Task: estimate the hybrid DFT (HSE06) result for Ca substituting for Hf in m-hafnia (remark: the host's gap may be too narrow).
Answer: charge-state transition level (+/0) referenced to the VBM 0.77 eV, donor ionization energy (+/0) 4.91 eV, charge-state transition level (0/2−) referenced to the VBM 1.20 eV and charge-state transition level (0/2−) under the CBM 4.48 eV

Q: What does LAK + Landauer transport give for the W2N (fcc metal with ordered N in half of its octahedral holes)(001) / fcc Ir(111) junction (bottom-to-top order, 5:15 surface-cell match, maximum strain 2.1%, 4° twist between close-packed rows of successive crystals) (remark: the same calculation in r2SCAN missed its lab check on sharp joins of pure metals; an idealized interface; may not be converged; a lower structure may exist)?
A: The area-normalized resistance is 2.41 fΩ m², the avg. electron reflectance as seen from the bottom W2N side is 57.7 %, the electron reflection coefficient R (mean), top Ir side incidence is 84.5 % and the area-normalized Landauer conductance is 0.2952 ×10¹⁵ S/m².